Calculations on the (110) surface of NiCu3 [P4/mmm] (5.3 Å film) with r2SCAN yield a surface energy σ of 2.01 J/m2. With PET-OMat-S (machine-learned potential), we obtain for a (10-10) slab of La3Sb2S [P-3m1] (slab thickness = 15.3 Å) a surface energy σ of 1.05 J/m2. Calculations on a (010) slab of Au2GeBi2 [P-1] (slab thickness = 18.0 Å) with HSE06 (remark: doubtful: it includes the strain energy of another functional's geometry) yield a surface energy σ of 0.50 J/m2. Calculations on the (010) surface of Ga4Se3Te3 [Cm] (4.0 Å film) with HSE06 yield a surface energy σ of 0.23 J/m2. With WC, we obtain for a (010) slab of Zr2TiN2 [C2/m] (slab thickness = 9.2 Å) (remark: doubtful: it includes the strain energy of another functional's geometry) a surface energy σ of 1.90 J/m2. With HSEsol, we obtain for a (110) slab of RuCoGaGe [F-43m] (slab thickness = 4.2 Å) (remark: doubtful: it includes the strain energy of another functional's geometry) a surface energy σ of 1.29 J/m2. Calculations on the (11-20) surface of CoCuAl3 [R3m] (5.5 Å film) with HSE06 (remark: doubtful: it includes the strain energy of another functional's geometry) yield a surface energy σ of 1.17 J/m2. With MACE-MPA-0 (machine-learned potential), we obtain for a (010) slab of Pt6Cu5Al [Cmmm] (slab thickness = 11.7 Å) a surface energy σ of 1.67 J/m2.